With r²SCAN, we obtain for interstitial oxygen in amorphous gallium zinc oxide (Ga:Zn = 1:5) (where the defect of charge 0 is a peroxide species, first O coordinated to Ga at 1.94 Å and Zn at 2.05 and 2.23 Å, second to Zn at 1.97 and 2.14 Å) (remark: a learned potential made the glass; not checked against measurements, and a related check on crystals missed; a single hole may be bound too weakly; one site in one model; a lower form of another sort isn't counted) a charge-state transition level (-/0) under the CBM of 0.75 eV, a charge-state transition level (2-/-) under the CBM of 1.13 eV, a charge-state transition level (-/0) referenced to the VBM of 0.55 eV and a charge-state transition level (2-/-) referenced to the VBM of 0.17 eV. With scalar-relativistic Hartree-Fock, we obtain for an isolated neutral C–Tl atom pair (lowest state identified, spin-unrestricted SCF) (remark: unlike r2SCAN's) an excess of α over β electrons at an interatomic distance of 1.6 Å of 3. With r²SCAN-D4//ωB97X-D3(BJ), we obtain for the gas-phase dissociation TaI5 → TaI4 + I (remark: not checked against measurements) a BDE(0 K) of 1.98 eV. With HISS, we obtain for V_O–2F complex near the interface of a-SiO2 on a-InGaZnO4 (0.3 Å deep in a-SiO2, measured from interface 1) (remark: one site in one model; not checked against measurements) a total binding energy with respect to 2 isolated F atoms (positive = stable), with the charge state held at +1 of 8.23 eV, a total binding energy with respect to 2 isolated F atoms (positive = stable), with the charge state held at 0 of 10.04 eV and a passivation energy gain relative to 2 free F atoms (positive = bound), for the Fermi level at EC in a-InGaZnO4 of 10.04 eV. With r²SCAN + transition-state theory with r²SCAN vibrations, we obtain for Mo(i) in pentamolybdenum trisilicide (I4/mcm, No. 140) (remark: this method missed its lab check on diffusion in compounds; its lowest form is Mo on Si's site plus Si interstitial) a lg D of the defect itself, ⊥ c, 300 °C, D in cm² s⁻¹ of -13.9. With r²SCAN, we obtain for oxygen vacancy near the a-Al2O3/a-InGaZnO4 interface (with the Fermi level at the a-InGaZnO4 VBM and O2 molecules as reference state, 2.5 Å into a-InGaZnO4 from interface 2, bonds to 1 gallium, 2 indium and 1 zinc) (remark: one site in one model; a nearby site is lower; a lower state of another sort isn't counted; a lower structure may be missing; not checked against measurements) a formation energy (q = +2) of 1.06 eV. With rev-vdW-DF2, we obtain for the phase change W4Cl16S4 (solid) → W4Cl16S4 (gas) (P21/c phase, molecular solid, 2 formula units in each primitive cell) (remark: this method missed its lab check on differences between like compounds; this functional's sublimation energies depend on the pseudopotentials) a sublimation energy at 0 K without ZPE of 259.8 kJ/mol, a molar enthalpy of sublimation at T = 298 K of 254.4 kJ/mol, an energy required to separate the crystal into isolated molecules frozen at their crystal geometry of 262.7 kJ/mol and an energy of the gas-phase optimised molecule relative to the isolated molecule in its crystal conformation of -2.9 kJ/mol. Calculations on Hf0.5Zr0.5O2:Ge (Pca2₁, Ge on 6.25% of cation sites) ((111) film, -2% biaxial strain, Hf15Zr15Ge2O64 SQS cell, homogeneous polarization switching via Pbcm with O crossing the cation planes) with r²SCAN+rVV10 (remark: not checked against measurements) yield a switching barrier Eb of 131.1 meV per formula unit, a reaction energy of polarization switching, E_final − E_initial, without dopant rearrangement of -9.2 meV per formula unit, a spontaneous polarization Ps (half the switched charge along c) of 74.5 μC/cm2 and an out-of-plane spontaneous polarisation of 44.6 μC/cm2. With r²SCAN, we obtain for layered hexagonal (held flat) GaN with Sc on 25% of the cation sites (clamped to the wurtzite phase's (0001) plane at +1% biaxial strain, one quasi-random Ga36Sc12N48 cell) (remark: the same calculation in HSE06 missed its lab check) a calculated electronic band gap (counting any defect levels) of 2.29 eV. Calculations on an In atom (with a share of the trapped electrons; neighbours O at 2.07, 2.18, 2.27 and 2.62 Å; nearest metal In at 2.78 Å; 2.53 Å from the defect) at interstitial H (charge -1; as a hydroxyl; nearest metals Ga at 2.4 Å, In at 2.5 Å, Ga at 2.6 Å, In at 2.6 Å and In at 2.7 Å) in amorphous indium-gallium oxide (2:1 In:Ga) with LAK ΔSCF on r²SCAN geometries (remark: not checked against measurements; a learned potential made the glass; metals trap two of the electrons, and in HSE06 such forms are almost never as stable as charge +1; without the cell's charged background, about 0.2 eV higher per unit of positive charge) yield an indium 3d core-level binding energy minus its mean value in the film without defects of -0.36 eV. Calculations on the elementary step cyclo[CH2CH2CHCHCH]* → CpH* + H* over Ru(10-11) with r²SCAN+rVV10//rev-vdW-DF2 (remark: not checked against measurements) yield a reaction energy E_rxn, non-interacting separate adsorbates of -0.75 eV. Calculations on the surface reaction Ru(CH3CH(CH2)CH3)Cl(CO)3(ads) → Ru(CH3C(CH2)CH3)Cl(CO)3(ads) + H(ads) on Al-terminated RuAl(100) with optB88-vdW//rev-vdW-DF2 (remark: this method puts whole depositions too far uphill) yield a reaction energy E_rxn, non-interacting separate adsorbates of 0.22 eV. With HSE06-D3(BJ)//r²SCAN+rVV10, we obtain for MoCl5 adsorbed on a full inhibitor layer of benzotriazole (bound by benzotriazole + NH2* → C6H4N3* + NH3; 3.4 per nm²), less one molecule per cell, on amorphous Si3N4 surface with 4.3 NH2 nm⁻² and 4.3 NH nm⁻² (simulation cell cross-section 1.16 nm²) (remark: not checked against measurements; one patch of a glass that a learned potential made; the slab has a lower form) a molecular ΔE_ads (negative for binding) of -1.43 eV. With PBE0-D3(BJ)//ωB97X-D3(BJ), we obtain for the gas-phase dissociative ionization e⁻ + TiCl → Ti + Cl⁺ + 2 e⁻ (remark: not checked against measurements; a ground state's spin is unsure) a thermodynamic threshold (T = 0 K) of 17.68 eV. Calculations on the gas-phase ion-pair formation e⁻ + MoCl5(SMe) → MoCl4(SMe)⁺ (rearranged) + Cl⁻ + e⁻ with B2GP-PLYP-D3(BJ)//ωB97X-D3(BJ) (remark: not checked against measurements) yield a thermodynamic threshold (T = 0 K) of 6.44 eV. With CCSD(T)//ωB97X-D3(BJ), we obtain for gaseous BH(PH3) (name: hydrido(phosphine)boron) (remark: not checked against measurements) an IE_v of 7.29 eV, an adiabatic IE of 6.99 eV, an electron affinity E(optimized neutral) − E(optimized anion) of 0.49 eV and a negative-ion vertical detachment energy of 0.69 eV.